Lu$_2$Br$_5$ (#11) (-1.5% uniaxial strain along [010]) was studied in rev-vdW-DF2 (remark: doubtful: the average over energy may be far from the value at the Fermi level itself, and can even change the other way), where its electronic density of states near the Fermi level (within about 0.4 eV) equals 0.361 states/eV per atom.